DFT results

1. fluorinated β-Ga2O3(010), with 11.6 F per nm², ligand transfer F* + HI → I* + HF, which hands I to a top Ga atom (originally bonded to 3 F and 2 O), 1.37 nm² cell: r²SCAN+rVV10 (remark: this method missed its lab check on barriers; a higher saddle may lie on the way; the saddle covers only a later part of the step; the saddle covers only part of the step; the saddle may be that of another motion; the surface is metastable, as it has a lower form) reverse barrier (from the adsorbed products) 0.51 eV
2. hydrogen-passivated (2×1) reconstruction of the silicon (001) surface, outside the reaction site, reaction SiH2CH3* + H* → SiH2* + CH4(g) (elimination from an adsorbed fragment; the group's CH3 leaves with the other site's H) at the two atoms of one dimer (Si-SiH2CH3 and Si-H), 2.36 nm² supercell: rev-vdW-DF2//r²SCAN+rVV10 (remark: not checked against measurements; may be too high, as the path was followed without spin; the path's product lies well above the lowest) reverse barrier (from the adsorbed products) 0.68 eV
3. an O vacancy near the interface of amorphous HfO2 on amorphous InGaZnO4, 0.5 Å into the amorphous InGaZnO4 from interface 2, total charge 0, reaction: the O vacancy + H2 → 2 H on its cations: DFT (r2SCAN) (remark: one path at one site in one model; the H2 is bound to the site; not checked against measurements) reverse barrier 0.63 eV
4. host O atom near the interface of a-Al2O3 on a-InGa3Zn2O8, 6.5 Å into the amorphous InGa3Zn2O8 from interface 2, total charge +1, reaction: O-H → H on another O, sought towards the channel's middle: HISS (remark: one path at one site in one model; not checked against measurements) reverse barrier 0.47 eV
5. an O vacancy near the interface of orthorhombic Hf0.5Zr0.5O2(100) on amorphous SiO2, 0.3 Å into the orthorhombic Hf0.5Zr0.5O2 from interface 1, total charge 0, reaction: the O vacancy + H2 → 2 H on its cations: r²SCAN+rVV10 (remark: one path at one site in one model; the bonds that change differ from those named; not checked against measurements) reverse barrier 1.70 eV
6. SiO2 on Si0.75Ge0.25(001) strained to Si, Si dangling bond (backed by two Si and one Ge, a centre of the Pb family) near the interface, 0.9 Å into the Si0.75Ge0.25 from interface 1, total charge -1, reaction: Si-H + H in a bond of the channel → bare Si + H2: hybrid DFT (HSE06) (remark: one path at one site in one model; the bonds that change differ from those named; the products have a lower arrangement; this method missed its lab check) reverse barrier 0.76 eV, reaction energy (final less initial state) 0.17 eV
7. Si dangling bond (backed by two O and one Ge) near the interface of SiO2 on Ge(001), 1.1 Å into the amorphous SiO2 from interface 2, total charge +1, reaction: Si-H + H on an anion → bare Si + H2: hybrid DFT (HSE06) (remark: one path at one site in one model; the bonds that change differ from those named; this method missed its lab check) reverse barrier 1.24 eV
8. silicon dangling bond back-bonded to one oxygen and two germanium atoms near the interface of HfO2/SiO2 on Si0.75Ge0.25(001) biaxially strained to match silicon, 0.4 Å into the Si0.75Ge0.25 from interface 4, the lower (001) face of Si0.75Ge0.25 against SiO2, total charge 0, reaction: among the atoms of Si-Cl + H2O, a step that breaks Si-Cl and forms Si-O, Hf-Cl and Cl-H: DFT (r2SCAN) (remark: one path at one site in one model; a more direct path may be much lower; not checked against measurements) reverse barrier 1.40 eV
9. stepped (000-1) surface of 4H-SiC (bilayer step height), all other surface sites capped by H, reaction GeH4(g) → GeH3* + H* (dissociative adsorption) at two neighbouring atoms of a step's edge (bare Si and bare Si), 2.62 nm² supercell: HSE06-D3(BJ)//r²SCAN+rVV10 (remark: r2SCAN+rVV10 missed its lab check on barriers; a barrierless path may exist; a spin crossing wasn't calculated; its electronic state is in doubt) reverse barrier 3.10 eV
10. bare amorphous InGaZnO4, reaction H2 → H* + H* (dissociative adsorption), 1.16 nm² cell: RPBE//r²SCAN+rVV10 (remark: r2SCAN+rVV10 missed its lab check on barriers; a product with both H on O may be much lower; one patch of a glass that a learned potential made) reverse barrier 0.64 eV
11. oxygen vacancy near the interface of (0001)-oriented Al0.25Ga0.75N with Al2O3, 0.8 Å into the amorphous Al2O3 from interface 1, the Ga face, (0001), of Al0.25Ga0.75N against Al2O3, total charge 0, reaction: the O vacancy + H2 → 2 H on its cations: HISS (remark: one path at one site in one model; an end point may not be fully relaxed; more than one step, with one saddle converged; the path dips below its end; the products have a lower arrangement; not checked against measurements) reverse barrier 1.18 eV
12. SiO2 on a Si(001) substrate (model #2), Si dangling bond (backed by three Si, a model of the Pb1 centre) near the interface, 1.1 Å into the Si from interface 2, total charge 0, reaction: Si-H → H in one of that atom's back bonds: RPBE (remark: one path at one site in one model; the bonds that change differ from those named; an end point may not be fully relaxed; more than one step, with one saddle converged; the path dips below its end; the same calculation in HSE06 missed its lab check) reverse barrier 0.39 eV
13. amorphous Ta2O5 with an areal OH density of 4.7 groups/nm², reaction O-Hf(C5H5)(NMe2)2* + H2O → O-Hf(C5H5)(NMe2)(OH)* + HNMe2 (co-reactant's ligand exchange; following O-H* + HfCp(NMe2)3 → O-Hf(C5H5)(NMe2)2* + HNMe2; the grafted Hf is bonded to one O of the surface), 1.27 nm² supercell: HSE06-D3(BJ)//r²SCAN+rVV10 (remark: r2SCAN+rVV10 missed its lab check on barriers; a higher saddle may lie on the way; a lower path may exist; one patch of a glass that a learned potential made; other bonds change too; the barrier may be largely the molecule's release from another site) reverse barrier (from the adsorbed products) 0.96 eV, overall barrier (largest rise from any state to a later one, desorption included) 1.24 eV
14. β-Si3N4(0001) with surface densities of 6.0 NH2/nm² and 6.0 NH/nm², etch step (*N)2SiF2 + H2(g) → (*N)SiHF2 + *NH (H2 breaking the Si-N back bond; once the site has reacted with 1 HF; the site also has a dative bond to *NH2), 1.50 nm² supercell: ωB97M-V//r²SCAN+rVV10 with a CCSD(T) cluster correction (remark: r2SCAN+rVV10 missed its lab check on barriers; other bonds change too) reverse barrier 1.92 eV
15. a Si dangling bond (backed by three Si) near the interface of HfSiO4 on Si(001), 0.5 Å into the Si from interface 2, the lower (001) face of Si against HfSiO4, total charge +1, reaction: Si-H + H on an anion → bare Si + H2: hybrid DFT (HSE06) (remark: one path at one site in one model; the H2 is bound to the site; this method missed its lab check) reverse barrier 0.06 eV
16. In dangling bond (back-bonded to two As and one O) near the HfO2/In-terminated InAs(001) interface, 0.3 Å into the InAs from interface 1, the upper cation-terminated (001) face of InAs against HfO2, total charge 0, reaction: In• + HF → In-F + H: LC-ωPBE (remark: one path at one site in one model; the released atom ends up bonded, not free; not checked against measurements) reverse barrier 0.99 eV
17. α-cristobalite SiO2(101) terminated by 4.9 non-geminal single silanol groups per nm², reaction O-GaMe2* → O-Ga(CH2)* + CH4 (hydrogen transfer between ligands; following O-H* + GaMe3 → O-GaMe2* + CH4; the grafted Ga is bonded to one O and one OH of the surface), 1.63 nm² supercell: HSE06-D3(BJ)//r²SCAN+rVV10 (remark: not checked against measurements; a lower path may exist; other bonds change too) reverse barrier (from the adsorbed products) 4.19 eV
18. Ru(0001) at a terrace loading of 4.0 Cl/nm², etch step *RuO3 + *Cl → RuO3Cl(g) (the Ru is an adatom, and takes Cl from the terrace), 1.01 nm² supercell: rev-vdW-DF2//r²SCAN+rVV10 (remark: not checked against measurements; a higher saddle may lie on the way; a lower path may exist; a structure isn't fully relaxed; the product is barely a minimum) reverse barrier (from the adsorbed products) 0.03 eV
19. near-interface Ga dangling bond backed by three N, SiO2 on the polar faces of Al0.25Ga0.75N, 0.6 Å into the Al0.25Ga0.75N from interface 1, the metal face, (0001), of Al0.25Ga0.75N against SiO2, total charge 0, reaction: Ga• + H2O → Ga-OH + H: LC-ωPBE (remark: one path at one site in one model; the released atom ends up bonded, not free; an end point may not be fully relaxed; may include a change elsewhere in the stack; the end is hardly a minimum; more than one step, with one saddle converged; the products have a lower arrangement; no saddle lies above both ends; not checked against measurements) reverse barrier 0.00 eV
20. near-interface Ge dangling bond with three O back-bonds at GeO2/Ge(001), 3.7 Å into the amorphous GeO2 from interface 2, total charge 0, reaction: Ge-H + H′2 → Ge-H′ + HH′: HISS (remark: one path at one site in one model; the products have a lower arrangement; not checked against measurements) reverse barrier 3.13 eV, reaction energy (final less initial state) 0.29 eV
21. near-interfacial V_O in an amorphous HfO2/In2O3 bilayer, both layers amorphous, 1.6 Å into the amorphous In2O3 from interface 2, total charge 0, reaction: the O vacancy + H2 → 2 H on its cations: DFT (r2SCAN) (remark: one path at one site in one model; may include a change elsewhere in the stack; not checked against measurements) reverse barrier 0.80 eV
22. regular Al-O bond near the interface of amorphous Al2O3 on β-Ga2O3(-201), 1.7 Å into the amorphous Al2O3 from interface 1, total charge 0, reaction: among the atoms of Al-O + H2, a step that breaks Al-O and forms Al-H: RPBE (remark: one path at one site in one model; a more direct path may be much lower; an end point may not be fully relaxed; not checked against measurements) reverse barrier 0.30 eV
23. Ga3≡N• dangling bond near the Al2O3/GaN(0001) interface, 1.1 Å into the GaN from interface 2, the N face, (000-1), of GaN against Al2O3, total charge 0, reaction: N• + H2 → N-H + H: DFT (r2SCAN) (remark: one path at one site in one model; the released atom ends up bonded, not free; a doubtful saddle; no saddle lies above both ends; not checked against measurements) reverse barrier 0.76 eV
24. near-interfacial V_O in an amorphous HfO2/Al2O3 bilayer, both layers amorphous, 0.9 Å into the amorphous Al2O3 from interface 1, total charge 0, reaction: the O vacancy + H2 → 2 H on its cations: RPBE (remark: one path at one site in one model; the products have a lower arrangement; not checked against measurements) reverse barrier 1.01 eV, reaction energy (final less initial state) -0.80 eV